With r2SCAN meta-GGA, we obtain for Bi2Sr2O7 (Imma) a lowest optical-branch frequency at the BZ center (negative for an imaginary mode) of 57.52 cm⁻¹.